Computed values

- In$_{2}$Al$_{2}$As$_{3}$Sb (Amm2, orthorhombic): r2SCAN meta-GGA formation energy -0.41 eV per atom
- Zr$_{2}$SnSSe$_{5}$ (P3m1, trigonal): GAM (remark: doubtful: it includes the strain energy of another functional's geometry) formation energy -0.67 eV per atom
- ZnGe$_{3}$O$_{4}$ (Pmm2, orthorhombic): MS-PBEl (remark: doubtful: it includes the strain energy of another functional's geometry) formation energy -0.95 eV per atom
- CrV$_{2}$ScN (P4/mmm, tetragonal): HSE06 hybrid DFT (remark: doubtful: the cells may be in different spin or electronic states, so their differences needn't come from the stated change) formation energy -0.09 eV per atom
- Ti$_{3}$Ge (Pm-3m, cubic): vdW-DF-C09 (remark: doubtful: it includes the strain energy of another functional's geometry) formation energy -0.44 eV per atom
- YRu$_{2}$GeAs (I4mm, tetragonal): r2SCAN meta-GGA formation energy -0.80 eV per atom
- MgPd$_{2}$As (Fm-3m, cubic): MS2 formation energy -0.52 eV per atom
- SrMgTi$_{2}$O$_{6}$ (Fm-3m, cubic): MACE-MPA-0+D3(BJ) (machine-learned potential) formation energy -3.04 eV per atom
- LaCuAl5 (P4/mmm): vdW-DF formation energy -0.26 eV per atom
- BeCdSn$_{2}$Sb$_{2}$As$_{2}$ (Fmm2, orthorhombic): revTPSS (remark: doubtful: it includes the strain energy of another functional's geometry) formation energy -0.02 eV per atom
- Li$_{2}$TlGaTe$_{4}$ (I-4, tetragonal): SCAN+rVV10 formation energy -0.57 eV per atom
- Nb$_{4}$Si$_{3}$GeS$_{4}$ (I-42m, tetragonal): DFT-LDA (remark: doubtful: it includes the strain energy of another functional's geometry) formation energy -0.81 eV per atom
- TiSi$_{3}$C$_{4}$ (P3m1, trigonal): AM05 (remark: doubtful: it includes the strain energy of another functional's geometry) formation energy -0.13 eV per atom
- Ti$_{3}$CuAl$_{2}$ (P2/m, monoclinic): r2SCAN+rVV10 (remark: doubtful: it includes the strain energy of another functional's geometry) formation energy -0.31 eV per atom
- Co$_{2}$IrSi$_{3}$ (P4/mmm, tetragonal): LAK (remark: doubtful: it includes the strain energy of another functional's geometry) formation energy -0.10 eV per atom
- BaSr4Ca (P4/mmm): GGA-PBEsol formation energy 0.01 eV per atom